{"formula": "LuNi2Ge2", "sg": "I4/mmm", "xc": "r2SCAN", "enthalpy of formation [eV atom⁻¹]": -0.65}